First-principles data

CsK2OCl in P4/mbm; DSH; theoretical minimum direct band gap 3.972 eV
Sr₂SbSnAs in P2₁/m, #11; hybrid DFT (HSE06); theoretical minimum direct band gap 1.049 eV
Cs2Mg2PAs in P4mm; vdW-DF3-opt2; theoretical minimum direct band gap 1.247 eV
MgYScHfO6 in R3, -3.6% biaxial strain in the (0001) plane, other dimensions held; DD-r2SCANH; theoretical minimum direct band gap 7.672 eV